Calculated properties

[PET-OMat, harmonic (on a structure that the potential relaxed and DFT didn't)] cobalt dioxide (Pbcn, #60): frequency of the softest zone-centre optic mode with a machine-learning interatomic potential (negative when imaginary) = 201 cm^-1, highest zone-centre mode wavenumber from an ML force field neglecting LO/TO splitting = 670 cm^-1, minimum phonon frequency over cell-doubling q-points with a machine-learned interatomic potential (negative values denote imaginary frequencies) = 125 cm^-1, MLIP minimum phonon frequency ω_min (negative if imaginary, otherwise 0) = 0 cm^-1, upper limit of the phonon spectrum predicted by an ML potential = 670 cm^-1, MLIP-predicted mean phonon wavenumber = 416 cm^-1